Computed values

DFT-r2SCAN gives a Ga atom (bonded to 4 O; 3.85 Å from the defect) (the lower in coupling of 2 such) at interstitial H (charge -1; as a hydroxyl; nearest metals Ga at 2.4 Å, Ga at 2.5 Å, Zn at 2.5 Å, Zn at 2.7 Å and In at 2.9 Å) in low-density a-InGaZnO4 (ρ = 5.53 g/cm³) (remark: such values missed their lab check; a learned potential made the glass; metals trap two of the electrons, and in HSE06 such forms are almost never as stable as charge +1; includes a lasting rearrangement of the glass) a quadrupole coupling C_Q of ⁷¹Ga of 12.4 MHz and a field-gradient asymmetry η of 0.19.